{"compound": "rutile GeO₂", "system": "Y on the Ge site (Y_Ge), defect charge of -1", "method": "r²SCAN", "remark": "rough, as an atom is too loosely held to be harmonic", "on-site force constant of Y (softest direction) [eV/Å²]": 14.0, "on-site force constant of Y (intermediate direction) [eV/Å²]": 26.5, "on-site force constant of Y (stiffest direction) [eV/Å²]": 34.1}